Relaxed structures from a DFT study of randomly placed Ta atoms on W sites in WC (P-6m2); 11.8 per 100 lattice sites, or 24% of the W sites

They can include metastable forms, forms that only their symmetry keeps from distorting, and reference structures, such as a clean host or a free molecule. Many lattices were held, and may come from another functional. Learned potentials proposed many of the starting structures, and made any amorphous part.

A periodic cell (102 C, 24 Ta and 78 W atoms), relaxed in PBEsol with the lattice free:
204
Lattice="8.7729 0.0008 -8.5147 5.8493 10.1344 5.6764 7.3101 -7.6 8.5148" pbc="T T T"
W 8.768 -0.021 -5.677
Ta 10.239 2.522 -5.677
C 11.672 -3.389 -4.28
C 10.232 -0.854 -4.258
C 7.31 -0.847 -4.268
C 8.776 1.648 -4.211
C 11.724 1.671 -4.237
C 10.258 4.209 -4.237
W 10.226 -2.536 -2.843
Ta 13.155 -2.541 -2.841
W 5.84 -0.003 -2.84
W 8.772 -0.013 -2.84
W 11.702 -0.005 -2.841
W 7.299 2.512 -2.84
W 10.253 2.51 -2.84
W 13.175 2.527 -2.841
Ta 8.795 5.058 -2.844
W 11.721 5.074 -2.837
W 13.162 7.609 -2.837
C 4.404 -0.827 -1.462
C 8.772 1.656 -1.465
C 11.716 1.68 -1.487
C 8.777 -3.377 -1.427
C 11.676 -3.392 -1.401
C 14.635 -3.395 -1.409
C 10.221 -0.862 -1.45
C 7.308 -0.841 -1.418
C 13.185 -0.84 -1.417
C 5.824 1.672 -1.44
C 14.651 1.684 -1.44
C 7.27 4.215 -1.44
C 10.294 4.224 -1.434
C 13.184 4.241 -1.44
C 11.716 6.771 -1.427
C 14.617 6.758 -1.417
C 13.156 9.288 -1.42
W 11.686 -5.064 -0.005
W 14.618 -5.076 -0.005
W 7.321 -2.52 -0.004
W 10.228 -2.545 -0.004
W 13.162 -2.543 -0.005
W 16.085 -2.541 -0.003
Ta 2.922 0.006 0.002
W 5.859 0.001 -0.001
W 8.76 -0.016 0
Ta 11.703 -0.018 0.001
W 14.63 0 -0.003
W 4.384 2.528 0.001
Ta 7.288 2.518 0
Ta 10.245 2.531 0.004
Ta 13.182 2.541 0.002
W 16.091 2.548 -0.001
W 5.824 5.049 0.001
Ta 8.782 5.086 0.001
W 11.725 5.086 -0.004
W 14.632 5.074 -0.001
W 10.259 7.614 -0.003
W 13.162 7.609 -0.003
W 16.073 7.594 -0.001
W 11.701 10.132 -0.004
C 13.138 -5.923 1.396
C 16.075 -5.941 1.367
C 5.843 -3.38 1.441
C 8.785 -3.383 1.393
C 11.673 -3.392 1.388
C 14.636 -3.379 1.377
C 17.53 -3.374 1.374
C 1.443 -0.86 1.443
C 10.215 -0.859 1.447
C 13.166 -0.851 1.389
C 16.091 -0.866 1.425
C 7.308 -0.828 1.394
C 2.945 1.693 1.425
C 5.828 1.674 1.446
C 14.662 1.711 1.415
C 17.552 1.717 1.441
C 4.396 4.206 1.401
C 7.269 4.219 1.442
C 10.262 4.213 1.412
C 13.202 4.244 1.417
C 16.089 4.231 1.416
C 8.8 6.801 1.444
C 11.716 6.788 1.4
C 14.621 6.763 1.416
C 10.254 9.294 1.438
C 4.399 -0.834 1.467
C 8.768 1.661 1.466
C 11.709 1.685 1.493
W 8.771 -5.065 2.836
W 11.686 -5.071 2.835
Ta 14.615 -5.08 2.837
W 4.378 -2.533 2.84
Ta 7.308 -2.536 2.837
W 10.223 -2.532 2.839
Ta 13.149 -2.538 2.838
W 16.091 -2.527 2.835
W 2.928 -0.006 2.84
W 5.838 0.003 2.841
W 8.771 0.001 2.841
W 11.68 0 2.844
Ta 14.631 0.007 2.837
W 17.556 0.008 2.841
W 4.395 2.524 2.841
W 7.296 2.519 2.846
W 10.236 2.514 2.847
W 13.174 2.541 2.843
W 19.006 2.546 2.84
W 16.096 2.551 2.838
Ta 2.929 5.07 2.841
W 5.845 5.066 2.846
Ta 8.763 5.067 2.842
Ta 11.72 5.074 2.834
W 14.636 5.076 2.836
W 17.542 5.066 2.836
W 7.298 7.612 2.846
W 10.248 7.632 2.836
W 13.168 7.611 2.833
C 4.392 -0.831 4.232
C 16.131 -0.829 4.233
C 18.999 4.224 4.249
C 11.727 6.795 4.23
C 7.284 9.287 4.243
C 10.248 -5.896 4.259
C 13.132 -5.93 4.269
C 5.843 -3.404 4.26
C 8.787 -3.365 4.256
C 11.668 -3.389 4.276
C 14.61 -3.389 4.274
C 7.308 -0.826 4.285
C 10.222 -0.846 4.254
C 13.115 -0.838 4.287
C 19.023 -0.823 4.288
C 5.853 1.68 4.26
C 8.767 1.685 4.261
C 11.7 1.693 4.26
C 14.634 1.739 4.26
C 17.553 1.708 4.257
C 20.462 1.694 4.262
C 4.41 4.211 4.285
C 7.289 4.207 4.286
C 10.22 4.184 4.288
C 13.203 4.217 4.255
C 16.09 4.237 4.254
C 5.841 6.754 4.262
C 8.744 6.772 4.266
W 10.231 -7.594 5.679
W 5.834 -5.07 5.676
Ta 8.767 -5.062 5.676
W 11.685 -5.068 5.676
W 7.306 -2.531 5.675
W 10.227 -2.534 5.676
W 13.133 -2.543 5.677
W 5.86 -0.003 5.675
W 8.765 -0.003 5.676
W 11.682 -0.004 5.678
Ta 14.619 0.026 5.679
W 17.572 0.02 5.676
W 7.313 2.531 5.678
W 10.229 2.534 5.68
W 13.164 2.549 5.678
W 19.005 2.537 5.673
W 21.919 2.534 5.676
W 16.088 2.561 5.673
W 5.851 5.066 5.679
W 8.754 5.055 5.679
Ta 11.699 5.066 5.678
W 14.633 5.076 5.672
W 7.295 7.597 5.68
Ta 10.232 7.603 5.677
C 7.287 -5.924 7.124
C 10.246 -5.897 7.093
C 8.768 -3.364 7.115
C 11.681 -3.387 7.095
C 7.301 -0.857 7.062
C 10.225 -0.863 7.056
C 13.135 -0.878 7.067
C 16.141 -0.808 7.094
C 8.771 1.708 7.075
C 11.69 1.713 7.078
C 14.602 1.739 7.076
C 17.567 1.697 7.069
C 7.306 4.222 7.098
C 10.211 4.216 7.115
C 13.175 4.224 7.122
C 16.085 4.25 7.067
C 8.745 6.746 7.118
W 8.765 -5.068 8.512
W 10.226 -2.546 8.512
Ta 8.768 0.005 8.516
Ta 11.689 0.004 8.518
Ta 14.623 0.009 8.52
W 10.23 2.552 8.516
W 13.152 2.559 8.517
Ta 16.088 2.553 8.514
W 8.762 5.066 8.515
W 11.693 5.062 8.516
C 10.223 4.227 9.941
C 13.139 4.219 9.91
C 13.154 -0.859 9.991
C 10.236 -0.836 9.952
C 11.689 1.714 9.959
C 14.597 1.711 9.98
W 11.697 0.004 11.359
W 13.146 2.534 11.357

A periodic cell (102 C, 24 Ta and 78 W atoms), relaxed in PBEsol with the lattice free:
204
Lattice="-5.8478 10.1326 -2.8375 -5.8486 -0.0003 11.3506 10.2351 7.6003 5.6752" pbc="T T T"
C -4.41 9.28 -1.394
W 0.002 0.006 0.007
W -1.457 2.534 0.007
W -2.916 5.073 0.003
W -4.39 7.611 0.001
W -1.475 7.593 0
W -5.853 10.13 0.003
W -2.943 10.132 0.001
W -1.482 12.669 0.001
C 0.001 1.684 1.425
C -1.451 4.209 1.405
C 1.44 4.206 1.448
C -0.021 6.734 1.445
C -2.937 6.769 1.399
C -7.305 9.293 1.423
C -4.418 9.279 1.399
C -1.476 9.255 1.417
C -2.938 11.841 1.391
C -0.046 11.826 1.445
C 1.444 14.395 1.44
C 1.475 9.29 1.461
W -1.456 2.525 2.84
W 1.457 2.536 2.841
Ta -2.928 5.061 2.839
W -0.001 5.058 2.842
W 2.923 5.064 2.842
W -4.404 7.599 2.839
W -1.467 7.589 2.838
W 1.468 7.588 2.841
W 4.378 7.587 2.842
W -8.758 10.128 2.841
W -5.86 10.13 2.838
Ta -2.939 10.125 2.835
W -0.009 10.12 2.838
W 2.932 10.126 2.839
W -1.473 12.674 2.834
Ta 1.463 12.672 2.838
W 4.407 12.673 2.839
W 2.938 15.223 2.844
C -2.901 1.682 4.231
C -1.46 9.243 4.234
C 1.485 9.263 4.237
C -5.851 11.814 4.25
C -0.04 11.825 4.231
C 2.948 11.786 4.237
C -1.443 14.358 4.232
C 4.39 14.379 4.239
C 0.002 1.685 4.26
C -4.411 4.237 4.258
C -1.444 4.209 4.282
C 1.458 4.218 4.257
C 4.38 4.226 4.259
C 0.001 6.743 4.254
C 2.923 6.747 4.26
C -5.859 6.759 4.257
C -2.936 6.772 4.279
C 5.834 6.751 4.282
C -7.311 9.283 4.259
C -4.432 9.269 4.254
C 4.38 9.272 4.282
C 7.317 9.292 4.325
C 5.878 11.838 4.258
C -2.939 11.856 4.255
C 1.471 14.403 4.259
C 2.932 16.9 4.264
Ta -4.384 2.537 5.676
W -1.45 2.529 5.674
W 1.453 2.538 5.672
W -5.857 5.074 5.675
W -2.924 5.072 5.674
W 0.001 5.054 5.671
W 2.919 5.065 5.671
W 5.85 5.083 5.677
W -7.309 7.601 5.676
W -4.4 7.596 5.674
W -1.469 7.583 5.671
W 1.471 7.584 5.671
W 4.384 7.598 5.676
W 7.321 7.608 5.682
W -8.767 10.131 5.676
W -5.862 10.123 5.673
Ta -2.945 10.126 5.675
Ta 0.005 10.118 5.671
W 2.944 10.114 5.677
W 5.855 10.13 5.68
W -4.4 12.664 5.669
W -1.467 12.681 5.67
Ta 1.465 12.679 5.678
Ta 4.399 12.667 5.676
W 0.015 15.209 5.677
W 2.926 15.223 5.679
C 2.915 6.761 7.046
C -2.905 1.676 7.118
C -4.414 4.236 7.093
C -1.446 4.205 7.06
C 1.445 4.211 7.059
C 0.002 6.742 7.09
C -5.859 6.757 7.091
C -2.937 6.772 7.064
C 5.873 6.759 7.075
C -1.484 9.246 7.112
C -10.243 9.28 7.08
C -7.303 9.274 7.068
C -4.419 9.274 7.107
C 1.499 9.261 7.088
C 4.398 9.302 7.072
C 7.322 9.288 7.105
C -5.858 11.81 7.087
C -2.957 11.836 7.089
C 0.007 11.84 7.094
C 2.936 11.803 7.138
C 5.854 11.802 7.097
C -1.417 14.372 7.069
C 1.481 14.384 7.121
C 4.381 14.377 7.118
W -4.384 2.528 8.515
W -1.459 2.521 8.509
W -5.859 5.071 8.511
Ta -2.926 5.065 8.51
W 0.002 5.059 8.506
Ta 2.92 5.062 8.508
W -7.32 7.59 8.512
W -4.4 7.602 8.508
W -1.459 7.593 8.505
W 1.464 7.596 8.506
Ta 4.397 7.612 8.513
W 7.326 7.606 8.517
Ta -8.778 10.128 8.514
W -5.856 10.129 8.507
W -2.943 10.119 8.512
Ta 0.012 10.122 8.511
W 2.934 10.137 8.513
W 5.861 10.133 8.514
W -7.31 12.659 8.509
W -4.415 12.662 8.506
Ta -1.45 12.67 8.51
W 1.483 12.677 8.516
W 4.384 12.671 8.516
W 0.032 15.21 8.518
W 2.928 15.21 8.517
C -2.923 1.698 9.907
C -4.423 4.2 9.931
C -1.437 4.192 9.926
C 1.429 4.201 9.927
C -5.876 6.743 9.908
C 0.021 6.741 9.896
C -8.779 6.76 9.931
C -2.929 6.772 9.891
C 2.911 6.793 9.946
C -7.322 9.258 9.931
C -4.384 9.294 9.89
C -1.48 9.301 9.925
C 4.375 9.309 9.931
C -5.877 11.825 9.884
C -2.919 11.8 9.928
C 2.928 11.831 9.934
C -4.424 14.357 9.911
C 1.476 14.363 9.935
C 0.018 16.891 9.932
C -5.833 1.682 9.962
C -7.313 4.241 9.957
C 5.88 6.761 9.959
C 1.487 9.286 9.952
C -8.785 11.836 9.958
C 0.033 11.838 9.971
C -1.407 14.366 9.959
W -0.002 5.053 11.347
Ta 2.923 5.085 11.348
Ta -4.398 7.593 11.349
Ta -1.457 7.604 11.348
W 1.474 7.617 11.345
W -2.917 10.135 11.349
W 0.011 10.146 11.348
W 2.925 10.142 11.348
Ta -4.388 12.664 11.346
W -4.395 2.525 11.355
Ta -2.93 5.044 11.353
W -5.864 5.052 11.355
W 4.401 7.608 11.353
Ta -5.866 10.127 11.351
W -1.431 12.665 11.353
W 1.471 12.68 11.352
Ta -2.906 15.204 11.354
W 0.014 15.21 11.354
C 1.469 9.298 12.706
C 2.923 11.849 12.748
C -1.456 4.205 12.792
C -2.925 6.744 12.834
C 0.001 6.729 12.773
C 2.957 6.796 12.752
C -1.475 9.298 12.772
C 4.394 9.274 12.771
C -2.879 11.81 12.77
C 0.019 11.848 12.751
C -1.434 14.354 12.794
C 1.466 14.361 12.77
W -0.014 5.064 14.191
Ta 1.463 7.598 14.19
W 4.403 7.605 14.192
Ta -0.001 10.141 14.188
Ta 2.938 10.144 14.19
W 1.467 12.68 14.189
W 0.002 15.197 14.191
C 2.949 6.774 15.656

A periodic cell (102 C, 24 Ta and 78 W atoms), relaxed in PBEsol with the lattice free:
204
Lattice="-7.3122 7.601 5.6756 -10.2366 -7.5983 -2.8409 1.4656 -7.5982 11.3513" pbc="T T T"
C -10.218 -5.872 -1.423
Ta -10.215 -7.592 -0.002
W -11.677 -5.056 -0.004
W -8.762 -5.061 -0.004
W -5.841 -5.071 -0.001
Ta -7.306 -2.535 0
W -4.388 -2.549 -0.002
C -8.735 -8.429 1.412
C -10.249 -5.895 1.415
C -7.282 -5.916 1.389
C -14.663 -3.376 1.434
C -11.659 -3.389 1.421
C -8.785 -3.362 1.428
C -5.839 -3.396 1.44
C -2.944 -3.402 1.4
C -4.425 -0.875 1.42
C -1.46 -0.879 1.398
C -10.251 -0.846 1.4
C -7.299 -0.836 1.418
Ta -8.768 -10.126 2.831
W -10.242 -7.602 2.834
W -7.29 -7.602 2.833
W -11.699 -5.063 2.838
Ta -8.77 -5.063 2.834
W -5.835 -5.067 2.837
W -2.933 -5.076 2.838
Ta -1.465 -2.556 2.835
Ta -13.156 -2.522 2.836
W -10.228 -2.526 2.841
W -7.308 -2.527 2.842
W -4.408 -2.548 2.84
Ta -17.535 -0.001 2.832
W -14.606 0.018 2.836
W -11.698 0.017 2.843
Ta -8.779 0.003 2.84
W -5.861 -0.014 2.84
Ta -2.938 -0.007 2.839
Ta -7.326 2.538 2.838
Ta -4.394 2.528 2.834
C -10.231 -11.01 4.246
C -11.684 -8.436 4.203
C -5.849 -8.446 4.229
C -13.166 -5.887 4.231
C -4.385 -5.894 4.233
C -8.76 -8.426 4.275
C -10.263 -5.921 4.254
C -7.271 -5.921 4.257
C -14.629 -3.386 4.277
C -11.678 -3.373 4.28
C -5.855 -3.382 4.263
C -2.952 -3.396 4.278
C -8.772 -3.336 4.257
C -16.037 -0.858 4.254
C -4.415 -0.866 4.283
C -1.464 -0.852 4.324
C -13.149 -0.816 4.278
C -10.256 -0.839 4.287
C -7.307 -0.849 4.289
C -14.611 1.698 4.258
C -11.7 1.694 4.26
C -8.8 1.7 4.305
C -5.86 1.662 4.304
C -2.908 1.698 4.306
C -10.243 4.217 4.253
C -7.323 4.232 4.281
W -8.753 -10.132 5.671
W -10.22 -7.599 5.668
W -7.297 -7.601 5.671
Ta -4.378 -7.598 5.675
W -14.629 -5.057 5.67
Ta -8.765 -5.057 5.678
W -5.846 -5.061 5.675
W -2.93 -5.066 5.674
W -11.696 -5.05 5.671
W -16.061 -2.54 5.669
W -13.152 -2.52 5.673
W -10.238 -2.51 5.677
W -7.314 -2.521 5.68
W -4.405 -2.544 5.677
W -1.469 -2.541 5.675
W -14.602 0.012 5.673
W -11.698 0.009 5.677
W -8.785 0.005 5.681
W -5.86 -0.01 5.681
W -2.924 -0.002 5.68
W -10.244 2.53 5.678
W -7.318 2.527 5.68
W -4.391 2.528 5.681
W -8.778 5.05 5.675
W -5.851 5.061 5.676
C -8.755 -8.469 7.037
C -14.596 -3.359 7.049
C -8.765 -13.489 7.063
C -10.196 -11.002 7.083
C -7.292 -10.977 7.094
C -5.836 -8.466 7.096
C -11.677 -8.435 7.072
C -13.163 -5.876 7.052
C -10.231 -5.9 7.075
C -7.284 -5.896 7.095
C -4.389 -5.894 7.114
C -1.469 -5.918 7.088
C -5.864 -3.374 7.091
C -2.954 -3.393 7.073
C -11.687 -3.337 7.068
C -8.774 -3.34 7.122
C -4.418 -0.858 7.078
C -13.148 -0.83 7.094
C -10.236 -0.831 7.097
C -7.322 -0.841 7.098
C -11.696 1.69 7.095
C -8.782 1.687 7.099
C -5.856 1.681 7.098
C -7.295 4.201 7.075
W -10.22 -12.656 8.504
W -7.297 -12.652 8.51
Ta -11.693 -10.152 8.504
W -8.747 -10.153 8.507
W -5.839 -10.137 8.51
Ta -13.185 -7.606 8.508
Ta -10.218 -7.598 8.51
Ta -7.291 -7.599 8.511
W -4.379 -7.601 8.511
W -1.465 -7.61 8.509
Ta -14.627 -5.058 8.51
W -5.849 -5.058 8.511
W -2.937 -5.074 8.507
W 0.003 -5.077 8.507
Ta -11.689 -5.029 8.514
W -8.759 -5.035 8.517
W -13.147 -2.504 8.511
W -10.225 -2.511 8.515
W -7.321 -2.525 8.514
W -4.416 -2.545 8.509
Ta -1.459 -2.544 8.508
W -11.691 0.007 8.512
W -8.778 0.002 8.513
W -5.873 -0.005 8.511
Ta -2.933 0.007 8.512
W -7.319 2.519 8.512
C -10.187 -10.993 9.922
C -7.308 -10.986 9.901
C -4.365 -10.988 9.91
C -2.939 -8.462 9.904
C -11.672 -8.424 9.944
C -5.823 -8.434 9.927
C -4.398 -5.912 9.922
C -1.463 -5.897 9.901
C -8.772 -3.361 9.932
C -5.871 -3.377 9.928
C -2.971 -3.404 9.916
C -4.44 -0.867 9.923
C -10.216 -0.843 9.912
C -7.328 -0.847 9.928
C -8.783 1.683 9.929
C -5.871 1.676 9.906
C -7.306 4.188 9.932
C -8.76 -8.463 9.98
C -13.154 -5.872 9.972
C -10.206 -5.882 9.976
C -7.31 -5.885 9.951
C -14.592 -3.357 9.967
C -11.683 -3.337 9.961
Ta -11.684 -10.129 11.346
W -4.391 -7.605 11.348
Ta -1.467 -7.609 11.349
W -5.864 -5.062 11.346
W -2.941 -5.071 11.34
W -7.32 -2.523 11.348
W -4.421 -2.543 11.346
W -8.772 0.001 11.349
W -5.875 -0.011 11.348
W -7.321 2.523 11.348
W -8.76 -10.129 11.35
Ta -13.16 -7.584 11.35
W -10.219 -7.586 11.356
W -7.312 -7.59 11.351
W -8.771 -5.051 11.354
W -14.618 -5.049 11.351
W -11.685 -5.041 11.357
W -13.146 -2.527 11.35
W -10.227 -2.523 11.354
C -7.337 -5.891 12.729
C -4.401 -5.931 12.725
C -1.438 -5.88 12.74
C -5.871 -3.36 12.742
C -2.978 -3.376 12.748
C -14.619 -8.463 12.77
C -11.667 -8.4 12.796
C -13.147 -5.876 12.794
C -10.229 -5.892 12.779
C -11.685 -3.367 12.771
C -8.774 -3.371 12.771
C -10.217 -0.854 12.787
C -4.436 -0.862 12.766
C -7.324 -0.848 12.766
C -5.868 1.677 12.791
W -11.687 -5.054 14.19
W -8.783 -5.054 14.191
W -10.231 -2.535 14.188
W -7.32 -2.53 14.186
W -4.408 -2.537 14.188
W -5.866 -0.01 14.186
C -7.314 -0.866 15.561
